Computed values

formula, symmetry, system, method, E_vac − E_VBM [eV]
Bi4S3Te3, C2/m, "sheet, 2 layers", LDA, 5.4